According to HSE03, a Cr_Mn center in cubic manganese (Mn) (Fm-3m) (1/27 substitution) has a density of states within about 0.4 eV of the Fermi level of 0.781 states/eV per atom.

At the r²SCAN+SOC level, orthorhombic GaTa3C (Cmcm) shows a density of states within about 0.4 eV of the Fermi level of 0.327 states/eV per atom.

According to r²SCAN+SOC, NbSi3C4 (Pm) has a density of states within about 0.4 eV of the Fermi level of 0.186 states/eV per atom.

According to r²SCAN+SOC, monoclinic Al6N4PSb (Cm) has a density of states within about 0.4 eV of the Fermi level of 0.090 states/eV per atom.

At the hybrid DFT (HSE06) level, a neutral V_Cu center (next to 4 Al, 6 Cu and 2 Ti) in monoclinic AlCu2Ti (P2/m) (supercell of 36 atoms) shows a density of states within about 0.4 eV of the Fermi level of 0.540 states/eV per atom.

According to DFT (r2SCAN), a neutral V_Pt center in rhombohedral Ga4Pt2RhBa (R-3m) (supercell of 32 atoms) has a density of states within about 0.4 eV of the Fermi level of 0.384 states/eV per atom.

According to DFT (PBEsol), a Ga_In center in rhombohedral In2Ti5N3 (R-3m) (1/8 substitution) has a density of states within about 0.4 eV of the Fermi level of 0.509 states/eV per atom.

At the MS-B86bl level, an Al_Ga center in hexagonal GaSrSi (P-6m2) (1/8 substitution) shows a density of states within about 0.4 eV of the Fermi level of 0.354 states/eV per atom.